Simulation summary

Task: estimate the r2SCAN+D3(BJ)-ATM result for O1 Sb2 Sr4 (space group I4mm, no. 107) (-1.2% biaxial strain in the (001) plane).
Answer: one-third of the trace of the high-frequency dielectric tensor 7.185 and n_∞ (orientational average) 2.680